Calculated properties

optB86b-vdW on r²SCAN geometries run on RuTi (space group Pm-3m), Au migration by the vacancy mechanism, on Ru's site, paired with a vacancy of Ru, rich limits set by the pure elements or spontaneous vacancies, ignoring other compounds (remark: the same calculation in r2SCAN missed its lab check; an upper bound; diffusion in real samples may be far faster) finished: activation energy of diffusion with equilibrium vacancies (Ru-rich) = 6.34 eV, activation energy of diffusion with equilibrium vacancies (Ti-rich) = 4.81 eV
r²SCAN+rVV10 run on trimethylindium (TMIn) adsorbed on a bare Ni(100) slab, coverage 1.04 per nm², intact (remark: this method missed its lab check; at best metastable, as a reacted form is lower in r2SCAN+rVV10) finished: adsorption energy (negative if bound) = -0.77 eV
r²SCAN run on a-InGaZnO (In:Ga:Zn = 2:1:1), Zn atom (bonded to 5 O; to 4 O without the defect; 3.54 Å from the defect) at an O vacancy with one H 2.6 Å away (charge -1; as H on metal; the missing O was bonded to 2 In and 2 Zn; the metals nearest to the vacant site are Zn at 1.6 Å, In at 1.9 Å, In at 2.1 Å, Zn at 2.5 Å and Zn at 3.5 Å) (remark: such values missed their lab check; a learned potential made the glass; metals trap two of the electrons, and in HSE06 such forms are almost never as stable as charge +1) finished: quadrupole coupling C_Q of ⁶⁷Zn = 13.0 MHz, field-gradient asymmetry η = 0.65
HSE06 ΔSCF on r²SCAN+rVV10 geometries run on pristine InP(110), surface In atom (bonded to 3 P, and to F of the adsorbate; 0.3 Å below the adsorbate-free surface's top heavy atom) beside the adsorbed product of the step WF6 → WF5* + F*, coverage 0.68 per nm² (remark: its lab check passed, but had no case like this; its calibration, in a metal, may not carry over; the product may have lower forms) finished: core-level In 3d5/2 binding energy (from the vacuum level of the adsorbate-free surface, calibrated to one measured line) = 449.16 eV
HISS run on O vacancy with added H near the amorphous Al2O3/amorphous SiO2 interface, 1.7 Å into the amorphous SiO2 from interface 1 (remark: one site in one model; the passivant doesn't stay bonded at the defect; the same calculation in HSE06 missed its lab check) finished: transition level above valence band of amorphous Al2O3 (+3/+1) = 2.43 eV
RPBE//rev-vdW-DF2 run on Ni(CO)4 adsorbed on Ni-terminated δ-Ni2Si(100) (axes b < a < c) precovered with 5.7 CH3 per nm², 1.05 nm² cell (remark: a rough estimate, and no saddle; the path's top lies elsewhere) finished: energy to press the molecule through the layer, relative to the gas = 1.67 eV
rev-vdW-DF2 run on reaction Pt(CH3)2(Cp)* → Pt(CH3)(Cp)* + CH3* on Si-terminated PtSi(011) (axes b < a < c) finished: magnitude of the transition state's imaginary frequency (rigid slab) = 140 cm-1, net Bader charge on the adsorbate in the transition state = -1.43 e
rev-vdW-DF2//r²SCAN+rVV10 run on SiMe4 adsorbed on fluorinated rutile TiO2(110), with 5.2 terminal F and 5.2 bridging F per nm², coverage 0.87 per nm², intact (remark: not checked against measurements; depends on the slab's thickness; the surface is metastable, as it has a lower form) finished: adsorption energy (negative if bound) = -0.28 eV
r²SCAN+rVV10 run on In2Se2Te quintuple layer of α-In2Se3 type (Te-In-Se-In-Se from the top), the polar form is the one with its fourfold metal below, in a form with sixfold metals and the middle anion centred (AbCaB), on its own relaxed lattice (remark: not checked against measurements; rough, as the gap is nearly or fully closed) finished: energy relative to the polar form = 128.54 meV per 5-atom cell
PBEsol on r²SCAN geometries run on hydroxylated monoclinic HfO2(001), with 7.6 bridging OH per nm², then modified (OH replaced by Cl: 0.9 per nm²), recoil ejection of HfCl from the surface, kick along the outward normal to the group HfCl as a whole with ligands that it shared with its neighbours, which has 5 Hf-O and 1 Cl-Hf bonds to the surface and whose Hf lies 1.80 Å below the highest atom, 1.06 nm² cell at 0 K (remark: not checked against measurements) finished: frozen-atom removal energy (to take neutral HfCl far away with every atom frozen) = 20.14 eV
binary-encounter-Bethe (BEB) theory on G0W0 levels//ωB97X-D3(BJ) run on gaseous TaMeCl4, name: tetrachloro(methyl)tantalum (remark: not checked against measurements) finished: electron-impact ionization rate coefficient (Maxwellian electrons, kT = 2 eV) = 3.7e-16 m³/s, electron-impact ionization rate coefficient (Maxwellian electrons, kT = 3 eV) = 3.7e-15 m³/s, electron-impact ionization rate coefficient (Maxwellian electrons, kT = 5 eV) = 2.7e-14 m³/s, electron-impact ionization rate coefficient (Maxwellian electrons, kT = 10 eV) = 1.5e-13 m³/s
PBEsol on rescaled r²SCAN geometries run on Rh (space group Fm-3m), decohesion at a (111) layer of interstitial boron atoms, 4.0 B per nm² or 1 per 4 primitive cells of the plane, neutral cell, cut between atomic planes 2.19 Å apart (remark: not checked against measurements; may be of another magnetic state) finished: change in the relaxed work of separation per B atom (its segregation energy from the crystal to the new surface, negative if it embrittles) = -0.12 eV, relative change in the relaxed work of separation (from the pure crystal's) = -1.6 %, relaxed work of separation (both faces together) = 4.83 J/m²
DD-PBE0 on HSE06 geometries run on diamond (C), Pt at a substitutional site, charge -1, spin 3/2, about Td symmetry, nucleus: C with 4 C at 1.52 to 1.54 Å, 5.06 Å from the atom with the most spin, mean of 12 alike finished: isotropic ¹³C hyperfine coupling a = 1.61 MHz, axial ¹³C hyperfine coupling b (A∥ = a + 2b) = 0.36 MHz, net spin on the atom (in its Voronoi cell) = 0.006 electrons
DD-RSH-CAM run on AlGa3P4 (space group P-43m), La-on-Al substitution, an ordered alloy (remark: less sure for a partly filled d or f shell) finished: transition level above valence band (+1/0) = 0.20 eV, transition level below conduction band (+1/0) = 2.17 eV
optB86b-vdW on r²SCAN geometries run on Ta4N5 (space group I4/m), Zr migration by the interstitial mechanism (remark: not checked against measurements) finished: migration barrier (in all three dimensions) = 5.54 eV, solution energy at the highest saddle (against bulk Zr) = 4.62 eV
DD-r²SCAN run on diamond cubic Si (space group Fd-3m), Bi on Si's site next to a vacancy of Si, in its lowest form at each charge (remark: the spin is unsure) finished: lowest principal value of the elastic dipole (positive if it expands the crystal) (charge -1, Fermi level at the valence band top) = -0.9 eV, middle principal value of the elastic dipole (positive if it expands the crystal) (charge -1, Fermi level at the valence band top) = -0.9 eV, highest principal value of the elastic dipole (positive if it expands the crystal) (charge -1, Fermi level at the valence band top) = 0.0 eV
optB88-vdW//rev-vdW-DF2 run on BH2 adsorbed on the (110) face of molybdenum with an existing adlayer of 2.3 acac/nm², 1.75 nm² cell, acac: acetylacetonate (remark: the same calculation in rev-vdW-DF2 missed its lab check on clean surfaces; the layer rearranges into a higher form than its reference, and a lower one may exist; the layer has a lower arrangement that the search missed) finished: formation energy (against BH3(g) and H2(g)) = -2.02 eV
PBEsol ΔSCF on r²SCAN+rVV10 geometries run on (NH2 + H)/AlN(10-10) (one Al-NH2 bond per top Al, one N-H bond per top N), Al atom (bonded to 2 C and Cl, and to N of the surface) of intact adsorbed AlMe2Cl, coverage 1.08 per nm² (remark: not checked against measurements) finished: core-level Al 2p3/2 binding-energy shift (relative to Al bonded to 2 C and Cl in gaseous AlMe2Cl) = -3.17 eV
PBEsol on r²SCAN geometries run on MoC (space group P-6m2), V solute, rich limits set by the pure elements or spontaneous vacancies, ignoring other compounds (remark: the same calculation in r2SCAN missed its lab check) finished: equilibrium activation energy of diffusion by Mo vacancies, from its most stable site (Mo-rich) = 9.21 eV, equilibrium activation energy of diffusion by Mo vacancies, from its most stable site (C-rich) = 8.76 eV
HSE06 on r²SCAN geometries run on a-InGaZnO (In:Ga:Zn = 1:4:1), In atom (bonded to 6 O at 2.09 to 2.33 Å), defect-free, quenched sample 5 (remark: such values missed their lab check, which had only other elements; a learned potential made the glass; the sign means little, as η is near 1) finished: quadrupole coupling C_Q of ¹¹⁵In = -171 MHz
HSE06 on r²SCAN geometries run on amorphous Ga-Zn-O with Ga:Zn = 1:5, O atom (bonded to 1 Ga and 2 Zn; 2.91 Å from the defect) at an O vacancy holding one H (charge +1; as H on metal; the missing O was bonded to 1 Ga and 2 Zn; nearest metals Ga at 1.8 Å, Zn at 1.9 Å, Zn at 2.4 Å, Zn at 3.3 Å and Zn at 3.6 Å) (remark: such values missed their lab check; a learned potential made the glass) finished: quadrupole coupling C_Q of ¹⁷O = 5.07 MHz
DD-PBE0 on HSE06 geometries run on monoclinic ZrO2 (space group P21/c), Sc-vacancy pair (Sc_Zr–V_O), charge 0, spin 1/2, on the O site with 3 Zr at a mean 2.09 Å, about C1 symmetry, nucleus: Zr with 6 O at 2.04 to 2.26 Å, with the most spin (remark: hardly checked against measurements for such a metal; the orbital term is left out, and may be large; the isotropic part lacks core polarization) finished: axial ⁹¹Zr hyperfine coupling b (A∥ = a + 2b) = -14.9 MHz
ωB97X-D3(BJ) run on the gas-phase oxidative addition Pt(CH3)2(CO)2 + H2O → PtH(CH3)2(OH)(CO)2 finished: activation entropy at 298 K and 1 bar (from separated reactants, singlet path) = -151.7 J/(mol K), zero-point contribution to the activation enthalpy (from separated reactants, singlet path) = -2.7 kJ/mol
HSE06 on r²SCAN geometries run on amorphous Ga-Zn-O with Ga:Zn = 1:1, O atom (bonded to 3 Ga; 2.66 Å from the defect) at an O vacancy with one H 2.4 Å away (charge -1; as H on metal; the missing O was bonded to 1 Ga and 2 Zn; the metals nearest to the vacant site are Ga at 1.4 Å, Zn at 1.6 Å, Zn at 1.7 Å, Ga at 3.3 Å and Ga at 3.4 Å) (remark: such values missed their lab check; a learned potential made the glass; metals trap two of the electrons) finished: quadrupole coupling C_Q of ¹⁷O = 5.96 MHz